Computed values

Within DFT (r2SCAN), MgNa6S4 (No. 186) is found to have a nearest-neighbour bond length d(Mg–S) of 2.42 Å and a nearest-neighbour bond length d(Na–S) of 2.74 Å.
Within r2SCAN+U, U3Tl2SbO12 (No. 12) is found to have a nearest-neighbour bond length d(Sb–O) of 1.98 Å, a nearest-neighbour bond length d(U–O) of 2.06 Å and a nearest-neighbour bond length d(Tl–O) of 2.76 Å.
Within r2SCAN+rVV10, Hg2BF4 (Cm) is found to have a nearest-neighbour bond length d(B–F) of 1.40 Å and a distance between nearest mercury atoms of 2.67 Å.
PmTb3S6 (P21/m) was studied in DFT (r2SCAN), where its nearest-neighbour bond length d(Tb–S) equals 2.67 Å and its nearest-neighbour bond length d(Pm–S) equals 2.88 Å.
Within DFT (r2SCAN), Y2MnO2Se2 (P-4m2) is found to have a nearest-neighbour bond length d(Y–O) of 2.23 Å and a nearest-neighbour bond length d(Mn–Se) of 2.52 Å.
Within r2SCAN+rVV10, C36H12F4N4 (No. 2) is found to have a nearest-neighbour bond length d(C–H) of 1.08 Å, a nearest-neighbour bond length d(C–N) of 1.16 Å, a nearest-neighbour bond length d(C–F) of 1.33 Å and a distance between nearest carbon atoms of 1.36 Å.
Within r2SCAN+U+rVV10, CuN4H12I4 (C2/m) is found to have a nearest-neighbour bond length d(N–H) of 1.02 Å, a nearest-neighbour bond length d(Cu–N) of 2.03 Å and a nearest-neighbour bond length d(H–I) of 2.75 Å.
Cr3Pd12Al (P4/mmm) was studied in DFT (r2SCAN), where its nearest-neighbour bond length d(Pd–Al) equals 2.72 Å, its distance between nearest palladium atoms equals 2.72 Å and its nearest-neighbour bond length d(Cr–Pd) equals 2.74 Å.
Within r2SCAN+rVV10, Bi5Ga2Ba5 (No. 12) is found to have a nearest-neighbour bond length d(Ga–Bi) of 2.77 Å, a distance between nearest bismuth atoms of 3.28 Å, a nearest-neighbour bond length d(Ba–Ga) of 3.29 Å and a nearest-neighbour bond length d(Ba–Bi) of 3.50 Å.
Within DFT (r2SCAN), HgAg2O2 (No. 96) is found to have a nearest-neighbour bond length d(Hg–O) of 2.04 Å and a nearest-neighbour bond length d(Ag–O) of 2.10 Å.
Pd3CoFe2 (No. 65) was studied in DFT (r2SCAN), where its nearest-neighbour bond length d(Fe–Pd) equals 2.63 Å and its nearest-neighbour bond length d(Fe–Co) equals 2.65 Å.
AuPd2Ti (No. 59) was studied in DFT (r2SCAN), where its nearest-neighbour bond length d(Pd–Au) equals 2.78 Å and its nearest-neighbour bond length d(Ti–Pd) equals 2.78 Å.
Al8Fe4Ti (No. 139) was studied in DFT (r2SCAN), where its distance between nearest iron atoms equals 2.47 Å, its nearest-neighbour bond length d(Fe–Al) equals 2.48 Å and its nearest-neighbour bond length d(Ti–Al) equals 2.85 Å.
Sr2PH (No. 14) was studied in DFT (r2SCAN), where its nearest-neighbour bond length d(Sr–H) equals 2.49 Å and its nearest-neighbour bond length d(Sr–P) equals 3.07 Å.
Within DFT (r2SCAN), Co8HfMg3 (No. 160) is found to have a distance between nearest cobalt atoms of 2.40 Å, a nearest-neighbour bond length d(Mg–Co) of 2.79 Å and a nearest-neighbour bond length d(Hf–Co) of 2.83 Å.
Within DFT (r2SCAN), Au2Nb2Ta3 (No. 2) is found to have a distance between nearest gold atoms of 2.79 Å, a distance between nearest niobium atoms of 2.79 Å and a distance between nearest tantalum atoms of 2.79 Å.
Within DFT (r2SCAN), Ga2IrZr2 (No. 128) is found to have a distance between nearest gallium atoms of 2.50 Å, a nearest-neighbour bond length d(Ir–Ga) of 2.61 Å and a nearest-neighbour bond length d(Zr–Ga) of 2.70 Å.
V4CrS8 (No. 194) was studied in DFT (r2SCAN), where its nearest-neighbour bond length d(V–S) equals 2.32 Å and its nearest-neighbour bond length d(Cr–S) equals 2.39 Å.
Within r2SCAN+rVV10, Cs2AgSb (Cmcm) is found to have a nearest-neighbour bond length d(Ag–Sb) of 2.69 Å and a nearest-neighbour bond length d(Cs–Ag) of 3.88 Å.
Within r2SCAN+rVV10, PbMo2O11Se2 (No. 2) is found to have a nearest-neighbour bond length d(Se–O) of 1.66 Å, a nearest-neighbour bond length d(Mo–O) of 1.71 Å and a nearest-neighbour bond length d(Pb–O) of 2.56 Å.
Within DFT (r2SCAN), NbTi2As2 (No. 127) is found to have a nearest-neighbour bond length d(Ti–As) of 2.61 Å and a nearest-neighbour bond length d(Nb–As) of 2.63 Å.
Zn4Co2Y (No. 139) was studied in DFT (r2SCAN), where its distance between nearest cobalt atoms equals 2.45 Å, its distance between nearest zinc atoms equals 2.50 Å and its nearest-neighbour bond length d(Y–Zn) equals 2.81 Å.
Within r2SCAN+rVV10, BaAu2Bi4 (P42/mnm) is found to have a nearest-neighbour bond length d(Au–Bi) of 2.94 Å and a nearest-neighbour bond length d(Ba–Au) of 3.66 Å.
TiNaKS3 (No. 63) was studied in r2SCAN+rVV10, where its nearest-neighbour bond length d(Ti–S) equals 2.21 Å, its nearest-neighbour bond length d(Na–S) equals 2.66 Å and its nearest-neighbour bond length d(K–S) equals 3.31 Å.